gaseous Co(CNMe), name: (methyl isocyanide)cobalt by ωB97M-V//ωB97X-D3(BJ) (remark: not checked against measurements; spin-contaminated; a ground state's spin is unsure) -> adiabatic electron affinity 0.32 eV
freestanding Hf₀.₅Zr₀.₅O₂ membrane with (011) faces and 8 cation layers, derived from the polar oIII polymorph (Pca2_1), polar axis c, Hf and Zr in alternate planes, at -3% biaxial strain, with 1 × (OH⁻ added on the positive face and H⁺ added on the negative face) per 35 Å² cell by r²SCAN+rVV10 (remark: not checked against measurements) -> avg. cation Bader charge, cation layer no. 7 from positive polar face 2.67 e, avg. cation Bader charge, cation layer no. 8 from positive polar face 2.63 e
(110)-oriented SrTiO₃/BaTiO₃ perovskite superlattice, Pm structure, 3/1 cation layers per period, no external stress by DFT (PBEsol) (remark: not checked against measurements; its symmetry isn't settled) -> ω_min of the optical phonons at Γ (40-atom cell, nonanalytic term excluded) 28 cm^-1, ω_max(Γ) (optical modes, 40-atom cell, no LO-TO splitting) 819 cm^-1
Hf₀.₅Zr₀.₅O₂ (Pca2₁) doped with Ti at 6.25% of the cation sublattice, on a (111) polar-phase template at -3% epitaxial strain, in its own energetically favored orientation, one Hf₁₅Zr₁₅Ti₂O₆₄ quasirandom configuration by DFT (PBEsol) (remark: not checked against measurements) -> min(a_pc, b_pc, c_pc) 4.972 angstrom, middle pseudocubic lattice parameter 4.986 angstrom, longest pseudocubic axis 5.162 angstrom
Mg-Au compound Mg₃Au in #165, geometry optimized at the r²SCAN level by HSE06 + Boltzmann transport with a constant mean free path (remark: the same calculation in r2SCAN missed its lab check; a component's sign depends on the scattering that is assumed) -> ordinary R_H (B ∥ a, B → 0, 295 K) 2.49 ×10⁻¹⁰ m³/C, 295 K low-field ordinary Hall coefficient (B along c, electrons negative, holes positive) -0.776 ×10⁻¹⁰ m³/C, ordinary Hall effect (OHE) coefficient averaged over orientations at 295 K (weak field, negative for electrons) 1.40 ×10⁻¹⁰ m³/C
silicon (100) surface, 2×1 dimer reconstruction, with one hydrogen atom on each dimer atom, reaction Si-H* + SiH4 → Si-SiH3* + H2, 1.18 nm² of surface per supercell by r²SCAN+rVV10 (remark: this method missed its lab check on barriers) -> activation energy E_a referenced to the adsorbed state 2.47 eV, E_TS relative to the separated reactants 2.28 eV
a-In–Ga–Zn–O with cation ratio In:Ga:Zn = 2:1:2, Zn atom (bonded to 5 O; to 4 O without the defect; 3.61 Å from the defect) at an O vacancy holding one H (charge -1; as H on metal; the missing O was bonded to 3 In and 1 Ga; nearest metals Ga at 1.6 Å, In at 2.2 Å, In at 2.4 Å, In at 2.5 Å and Ga at 3.4 Å) by HSE06 on r²SCAN geometries (remark: such values missed their lab check; a learned potential made the glass; the structure isn't a minimum in HSE06; it may ionize in a larger cell; metals trap two of the electrons, and in HSE06 such forms are almost never as stable as charge +1) -> ⁶⁷Zn quadrupole coupling constant (C_Q) 20.6 MHz
α-cristobalite SiO₂(101) surface with a single-silanol density of 4.9 nm⁻², reaction O-SiMe3* + SiH2Cl2 → O-SiH2Cl* + SiMe3Cl (inhibitor's displacement; following O-H* + SiMe3(NMe2) → O-SiMe3* + HNMe2; the grafted Si is bonded to one O of the surface), slab model with a 1.63 nm² lateral cell by r²SCAN+rVV10 -> TS distance between the Si and O atoms that become bonded 1.76 angstrom, TS distance between the Si and Cl atoms that become bonded 2.57 angstrom, transition-state interatomic distance of the Si–O bond broken in the reaction 2.46 angstrom, transition-state interatomic distance of the Si–Cl bond broken in the reaction 2.15 angstrom, lower bound on the TS imaginary frequency 153 cm^-1
a-In–Ga–Zn–O with cation ratio In:Ga:Zn = 1:1:4, O atom (neighbours Ga at 1.82 Å (which has 4 O), Zn at 1.94 Å (4 O), Zn at 2.08 Å (5 O)), non-defective cell, melt-quench realization 1, spectrum broadened by 1 eV, photon energies calibrated using the experimental ZnO peak by LAK with a full core hole on r²SCAN geometries (remark: such values missed their lab check; a learned potential made the glass) -> O K-edge XANES onset energy at σ = 0.25 Mb 531.91 eV, O K-edge absorption centroid position in the 528–548 eV window 538.63 eV, O K-edge NEXAFS peak position (1st of 2) 535.3 eV, absorption peak position E_peak at the O K edge (peak 2 of 2) 542.8 eV
reaction in which OH⁻, accompanied by N(CH₃)₄⁺, splits the Si–N bond of the silicon nitride model fragment Si(NHSiH₃)₂F-NHSiH₃ in an aqueous medium, 3 more waters included explicitly, 1 mol dm⁻³ etchant with its components already associated, proceeds associatively by ωB97M-V/SMD//B3LYP-D4 (remark: this method missed its lab check) -> ΔE_elec of the product complex vs. separated reactants -106.9 kJ/mol
electron-impact fragmentation of NbF₂ gas into the cation NbF⁺ and the atomic anion F⁻ by CCSD(T)//ωB97X-D3(BJ) (remark: not checked against measurements) -> thermochemical threshold at 0 K 10.76 eV
polar o-ZrO₂ co-doped on the cation sublattice with La (3.12%) and Nb (3.12%), 0 GPa, Zr₃₀LaNbO₆₄ quasirandom supercell, single configuration, single domain, 1-axis on the long axis, 3-axis on the polarization vector as defined from cubic fluorite by r²SCAN+rVV10 (remark: not checked against measurements) -> e33 piezoelectric coefficient -1.83 C/m², e31 piezoelectric coefficient -2.00 C/m², e32 piezoelectric coefficient -1.96 C/m², e15 piezoelectric coefficient -0.27 C/m², e24 piezoelectric coefficient 0.78 C/m²
clean Au(111), ordered monolayer of the carboxylic acid C19H38O2 (R-COOH → RCOO* + ½ H2, R = octadecyl), 3.92 molecules/nm², 2 per cell by r²SCAN+rVV10 on rev-vdW-DF2 geometries (remark: not checked against measurements; without the herringbone reconstruction) -> average reaction energy per adsorbate (uncoated surface and gas as reference, negative = favourable) -1.32 eV, WF of the uncoated surface 5.30 eV
clean Cu(111), reaction [C5H7O2]* + Ta(NMe2)5 → NMe2* + [C5H7O2]Ta(NMe2)4* (Ta(NMe2)5 = pentakis(dimethylamido)tantalum) at a full inhibitor layer of acetylacetone (enol) (bound by Hacac → C5H7O2* + ½ H2; 2.7 per nm²), 1.48 nm² of surface per supercell by optB88-vdW//r²SCAN+rVV10 (remark: not checked against measurements; from a constrained structure, not a true saddle) -> E_TS relative to the separated reactants 0.62 eV, activation energy E_a referenced to the adsorbed state 1.50 eV
Pt in #225, substitutional Ag (Pt site) at the 1/2⟨110⟩ dislocation of 60° character, Burgers vector b = 1/2⟨110⟩, ξ = ⟨110⟩, glide on (111), linear defect density of 1 per 8.3 Å by DFT (PBEsol) -> nearest-neighbor distance of Ag at the dislocation core 2.72 angstrom, Löwdin Q(Ag), core site 0.43 e, distance from the dislocation core center to the most stable site 2.5 angstrom, excess Voronoi cell volume at its preferred segregation site in the solute-free core 7.4 %
loss of one H atom from adsorbed NH₃ to the surface, forming NH₂* and H*, on Al-terminated CuAl₂(001) (θ phase) by r²SCAN+rVV10//rev-vdW-DF2 (remark: the same calculation in rev-vdW-DF2 missed its lab check) -> E_a from the adsorbed reactant 0.93 eV, apparent activation energy relative to the gas-phase reactant -0.08 eV
a-In–Ga–Zn–O with cation ratio In:Ga:Zn = 5:1:3, O atom (bonded to 2 In and 2 Zn; 3.50 Å from the defect) at an O vacancy (charge 0; the missing O was bonded to 2 In, 1 Ga and 1 Zn; nearest metals Ga at 1.7 Å, Zn at 1.7 Å, In at 2.5 Å, In at 3.0 Å and Ga at 3.5 Å) by DFT (r2SCAN) (remark: such values missed their lab check; a learned potential made the glass) -> ¹⁷O quadrupolar coupling constant C_Q -0.93 MHz, electric field gradient asymmetry parameter 0.77
non-polar orthorhombic (Pbcn) ZrO2 with Mo on 12.5% of the cation sites and compensating vacancies on 6.25% of the cation sites, stress-free, one quasi-random Zr26Mo4O64 cell by r²SCAN+rVV10 -> effective coordination number of Mo 5.0, average length of bonds to Mo 1.871 angstrom, effective coordination number of Zr 6.0, average length of bonds to Zr 2.114 angstrom, effective coordination number of O 2.7, average length of bonds to O 2.058 angstrom
Ir in Fm-3m, (331) surface, unreconstructed, vicinal to (111) by r²SCAN+rVV10 on rescaled PBEsol geometries (remark: not checked against measurements) -> γ_surf 3.3 J m-2
isolated neutral Mn–Tl diatomic system, lowest electronic state identified by scalar-relativistic r²SCAN -> highest occupied orbital eigenvalue ε_H at 1.3 Å -4.69 eV, highest occupied orbital eigenvalue ε_H at 1.4 Å -4.12 eV, highest occupied orbital eigenvalue ε_H at 1.5 Å -4.26 eV, highest occupied orbital eigenvalue ε_H at 1.6 Å -4.38 eV, highest occupied orbital eigenvalue ε_H at 1.8 Å -4.17 eV, highest occupied orbital eigenvalue ε_H at 2 Å -3.93 eV
β-Si₃N₄ in #176, Al_Si–C_Si complex, defect charge of -1 by DFT (r2SCAN) (remark: such values missed their lab check) -> N 1s E_B(defective) − E_B(pristine) in the initial-state picture for an atom 0.8 Å from the defect centre -0.59 eV, N 1s E_B(defective) − E_B(pristine) in the initial-state picture for an atom 1.8 Å from the defect centre 0.17 eV, initial-state N 1s core-level binding-energy shift relative to the perfect crystal, averaged over 2 atoms 2.5 Å from the defect center -1.46 eV, Si 2p E_B(defective) − E_B(pristine) in the initial-state picture for an atom 2.5 Å from the defect centre -0.51 eV, initial-state N 1s core-level binding-energy shift relative to the perfect crystal, averaged over 2 atoms 2.6 Å from the defect center 0.16 eV, N 1s E_B(defective) − E_B(pristine) in the initial-state picture for an atom 3.1 Å from the defect centre -1.25 eV
a-Ga-Zn-O (cation ratio Ga:Zn = 1:1), Zn atom (bonded to 4 O; 2.40 Å from the defect) at interstitial H (charge +1; as a hydroxyl; nearest metals Zn at 2.4 Å, Zn at 2.4 Å, Zn at 2.5 Å, Ga at 2.6 Å and Ga at 2.7 Å) by DFT (r2SCAN) (remark: such values missed their lab check; a learned potential made the glass; includes a lasting rearrangement of the glass) -> ⁶⁷Zn quadrupole coupling constant (C_Q) -14.9 MHz, electric field gradient asymmetry parameter 0.48
a-In–Ga–Zn–O with cation ratio In:Ga:Zn = 1:1:2, In atom (bonded to 6 O; 3.75 Å from the defect) at an O vacancy (charge 0; the missing O was bonded to 1 In and 3 Zn; nearest metals In at 1.6 Å, Zn at 1.8 Å, Zn at 2.3 Å, Zn at 2.4 Å and Ga at 3.6 Å) by DFT (r2SCAN) (remark: not checked against measurements; a learned potential made the glass; with the core hole its sign may differ) -> In 1s binding energy shift in the initial-state approximation, relative to the In mean in the pristine film 0.17 eV, initial-state In 1s core-level binding energy shift relative to the same atom in the defect-free structure 0.14 eV
a 5-atom Cu cluster on bare TiN(100), lowest flat-lying form by r²SCAN+rVV10 (remark: the flat form isn't level) -> minimum intra-cluster Cu-Cu bond length 2.33 angstrom, min. distance to a surface nitrogen atom 1.93 angstrom, net Bader charge of the cluster -0.41 e, μ_spin(cluster), Hirshfeld 0.0 Bohr magnetons, cluster–support adhesion energy, E_adh (gas-phase cluster fixed in the adsorbed geometry as reference, positive for binding) 5.45 eV